DFT results

[r²SCAN+U] KNaV4O9·2H2O in C2/c: nearest-neighbour O–H distance = 0.97 Å, nearest-neighbour V–O distance = 1.61 Å, nearest-neighbour Na–O distance = 2.31 Å, nearest-neighbour K–O distance = 2.70 Å
[HSE06] sodium lithium neptunium sulfide NaLi2Np3S6 in C2/m: calculated Eg = 0.9 eV